First-principles data

formula, system, theory, remark, result
cluster of 4 Rh atoms on α-cristobalite SiO2(101) terminated by 2.4 OSi(CH3)3 and 2.4 OH groups per square nanometer, -, r2SCAN+rVV10, "this method missed its lab check; reactions weren't searched for, so a lower one may exist", energy of the surface-bond-breaking configuration relative to the lowest-energy intact configuration -0.22 eV
amorphous InGaZnO4 with 6.9 OH per nm², "Cl atom (bonded to Ga of the surface) of reacted MoO2Cl2 (split into ClMoO2 (on O) and Cl (on Ga)), coverage 0.86 per nm²", HSE06 ΔSCF on r2SCAN+rVV10 geometries, "not checked against measurements; one small patch, and a learned potential made the glass; the surface is metastable, as it has a lower form; other products may be lower", Cl 2p3/2 core-level shift with respect to Mo-bound Cl in gaseous MoO2Cl2 -3.03 eV
bare Ru(0001), "reaction [C6H17N2Si]* + TiCl4 → Cl* + [C6H17N2Si]TiCl3* at a full inhibitor layer of bis(dimethylamino)dimethylsilane (bound by SiMe2(NMe2)2 → SiC6H17N2* + ½ H2; 1.9 per nm²), 1.57 nm² cell", r2SCAN+rVV10, "not checked against measurements; from a constrained structure, not a true saddle; the adsorbed precursor is ionized, so this holds only at about one per cell", energy barrier with respect to the adsorbed state 0.35 eV
*MoO2Br → *MoO2 + *Br over Mo(111), -, harmonic transition-state theory on rev-vdW-DF2, this method missed its lab check on barriers, "200 °C forward rate constant, log10(k/s⁻¹) 10.3; 300 °C forward rate constant, log10(k/s⁻¹) 10.7; 400 °C forward rate constant, log10(k/s⁻¹) 11.0; 300 °C reverse rate constant per site at unit coverages, log10(k/s⁻¹) 8.4"
monoclinic HfO2, "Ag_Hf center, net spin 0 μB at charge -1 and 1 μB at charge -2", HSE06, "the host also self-traps holes; such barriers missed their lab check, and real ones can be far lower", classical hole capture barrier at charge -2 from the configuration coordinate diagram 0.27 eV; Marcus barrier for hole capture in charge state -2 0.17 eV
otherwise pristine 2×1-reconstructed silicon (001) surface, "band of the bend of SiH bonded to three Si (2 modes per cell) at the reacting site before the step H* + H* → H2(g) (at neighbouring atoms of two dimers in one row (Si-H and Ge-H)), 2.4 nm² cell", r2SCAN+rVV10, "not checked against measurements; this method's intensities are noisy on Si and Ge, and weak ones by twofold or more", IR intensity per cell from the dynamic dipole normal to the surface 0.1 km/mol